Simulation summary

| Formula | Space group | System | Theory | Remark | Result | expt. |
|---|---|---|---|---|---|---|
| Mg5Ag6Pb | Immm | - | MS0 | doubtful: it includes the strain energy of another functional's geometry | ΔHf -0.25 eV atom⁻¹ | - |
| gold bismuth antimonide Au₄Bi₃Sb | I4/mmm, no. 139 | - | PET-OMat-S (machine-learned potential) | - | min. optical phonon freq. at Γ (imag. as negative) 27.93 cm^-1 | - |
| In6P3AsSb2 | P3m1 | +2% uniaxial strain along [0001], other dimensions held | r²SCAN | - | avg. NN distance rNN 2.636 Å; shortest bond length from P to its first coordination sphere 2.576 Å; largest P–ligand distance in the first coordination shell 2.639 Å | - |
| beta-HgS | F-43m | +1.5% biaxial strain in the (001) plane, other dimensions held | PBEsol | - | strain energy Es 4.159 meV/atom; average in-plane normal stress (+ tensile, − compressive) 1.751 GPa | - |
| Hg₄SSeTe₂ | C2/m, no. 12 | - | optB86b-vdW | - | density of electronic states g(E) within roughly 0.2 eV on either side of the Fermi level 0.573 states/eV per atom | - |
| SrAg₂SiS₃Se | P1, no. 1 | - | TPSS | - | electron effective mass m* 0.25 m_0 | - |
| AgHgSI | Pmma, no. 51 | +2.4% biaxial strain in the (001) plane, other dimensions held | r²SCAN | - | strain energy Es 6.214 meV/atom; average in-plane normal stress (+ tensile, − compressive) 1.351 GPa | - |
| Li7Cu | Pmmm | - | PET-OMat-S (machine-learned potential) | doubtful: it relaxed to a cell whose proportions differ from the given one's by over 8% | ΔHf 0.00 eV atom⁻¹ | - |
| UCoGa5 | P4/mmm | +1% uniaxial strain along [001] | PBEsol | without LO-TO splitting | maximum zone-center phonon frequency (no LO-TO splitting) 263 cm^-1 | - |
| MgK₂SiTeSe₃ | Cm, no. 8 | - | LDA | - | calculated Eg^dir 2.280 eV | - |
| La-Cu-Pb-Sn compound La₂Cu₂PbSn | P6̄m2, no. 187 | -0.8% biaxial strain in the (0001) plane | LDA | - | V/N 23.7 Å^3/atom | - |
| Rh-Pt-Al compound RhPtAl₂ | Fm3̄m, no. 225 | - | PBEsol | - | V/N 13.7 Å^3/atom | - |
| iron germanide Fe₅Ge₂ | Ibam, no. 72 | -1% biaxial strain in the (001) plane | r²SCAN | doubtful: it relaxed to a cell whose proportions differ from the given one's by over 8% | magnetic moment 1.83 μ_B/atom | - |
| Zr-Nb compound ZrNb₄ | C2/m, no. 12 | - | PET-OMAD-S (machine-learned potential) | without LO-TO splitting | maximum zone-center phonon frequency (no LO-TO splitting) 172 cm^-1 | - |
| WSiC₂ | R3m, no. 160 | - | PET-MAD-S 1.6 (machine-learned potential) | - | V/N 11.4 Å^3/atom | - |
| Ag-Zn compound Ag₅Zn₃ | Cmmm, no. 65 | on the lattice of Pt5Zn3 | r²SCAN | - | calculated VBM–CBM gap 0.00 eV | - |
| Hg2PoTe | P4/mmm | +3% uniaxial strain along [110], other dimensions held | LDA | - | density of electronic states g(E) within roughly 0.2 eV on either side of the Fermi level 0.583 states/eV per atom; mean Fermi velocity ⟨vF⟩ 7.499 10⁵ m/s; uniaxial stress σ (positive in tension) 3.364 GPa | - |
| Ni-Rh-Ti compound NiRh₂Ti₃ | P3̄m1, no. 164 | - | PET-OMat-S (machine-learned potential) | - | min. optical phonon freq. at Γ (imag. as negative) -122.8 cm^-1 | - |
| Ti-Pd-Pt compound Ti₁₀PdPt | C2/m, no. 12 | - | vdW-DF2 | - | ΔHf -0.26 eV atom⁻¹ | - |
| Na2HCl | P4/mmm | - | LDA | without LO-TO splitting | maximum zone-center phonon frequency (no LO-TO splitting) 538 cm^-1 | - |
| niobium molybdenum carbide Nb₃MoC₄ | R3̄m, no. 166 | - | vdW-DF-cx | doubtful: it includes the strain energy of another functional's geometry | ΔHf -0.49 eV atom⁻¹ | - |
| W6NiGa | Pm-3 | +3.6% biaxial strain in the (110) plane | PBEsol | - | density of electronic states g(E) within roughly 0.2 eV on either side of the Fermi level 0.614 states/eV per atom; strain energy Es 52.80 meV/atom; average in-plane normal stress (+ tensile, − compressive) 15.00 GPa | - |
| Tl₂SnSeTe | P2₁/m, no. 11 | - | PBEsol | doubtful | absorption edge at α = 10 μm⁻¹ 0.913 eV | - |
| Ag-Ni-In compound Ag₄NiIn₃ | P2/m, no. 10 | +3% biaxial strain in the (100) plane | OFR2 | - | density of electronic states g(E) within roughly 0.2 eV on either side of the Fermi level 0.364 states/eV per atom | - |
| epsilon-Fe₃C | - | - | SCAN | - | density of electronic states g(E) within roughly 0.2 eV on either side of the Fermi level 0.513 states/eV per atom; spin polarization around the Fermi energy -25.02 %; largest local magnetic moment (spin contribution) 2.331 Bohr magnetons | - |
| zirconium hafnium platinum selenide Zr₂Hf₂PtSe₁₀ | P3m1, no. 156 | - | HSE12s | - | calculated VBM–CBM gap 0.62 eV | - |
| Pd-Au-Al compound PdAu₆Al | I4/mmm, no. 139 | - | PET-OMat-S (machine-learned potential) | - | ΔHf -0.22 eV atom⁻¹ | - |
| Co3Al2Se6 | R3 | - | r²SCAN | - | V/N 23.5 Å^3/atom | - |
| rutile VO2 | P42/mnm | - | rMGGAC | - | calculated VBM–CBM gap 0.00 eV | VO2 (P21/c): band gap 0.6 eV |
| Sn₂Ge₅Te₇ | R3̄m, no. 166 | +1% uniaxial strain along [0001] | r²SCAN | - | a-axis lattice constant 4.287 Å; c 74.70 Å; mass per unit volume 6.259 g/cm3; avg. NN distance rNN 3.027 Å; shortest bond length from Ge to its first coordination sphere 3.001 Å; largest Ge–ligand distance in the first coordination shell 3.010 Å | - |
| Cu₂HgSnSSe₃ | Aem2, no. 39 | - | r²SCAN | - | ΔHf -0.31 eV atom⁻¹ | - |
| gadolinium yttrium gallium oxide GdY₃Ga₄O₁₂ | Pm, no. 6 | - | r²SCAN | - | calculated VBM–CBM gap 4.76 eV | - |